Computed values

[HSE06@PBE] ordered W0.5Mo0.5Se1.5Te0.5, two-dimensional structure, uniaxially strained by -0.75% along a shortest lattice vector (remark: doubtful): electron affinity χ = 3.50 eV
[DFT (PBE)] RuCo2NiSi8 (R3m, No. 160), under biaxial strain of +2% in the (10-10) plane, other dimensions fixed: DOS near EF (about ±0.4 eV) = 0.344 states/eV per atom, ΔE vs. the undeformed cell = 11.58 meV/atom, average in-plane stress (tensile positive) = 6.623 GPa